CrSb2(001) in Pnnm (4.7 Å thick layer) was studied in PBEsol (remark: not the ground state), where its work function φ equals 4.1 eV.

A neutral aluminum monovacancy (VAl) in Cu2Sb-type MnAlGe in P4/nmm (24-atom supercell, elemental reference states) was studied in MACE-MPA-0 (machine-learned potential), where its formation energy equals 1.7 eV.

Within BLYP, TaS(11-20) in P-6m2 (8.2 Å thick layer) is found to have a work function φ of 3.4 eV.

The (010) surface of CaCdS2O8 in Amm2 (10.4 Å film) was studied in PET-OMAD-S (machine-learned potential), where its surface energy per unit area equals 0.2 J/m².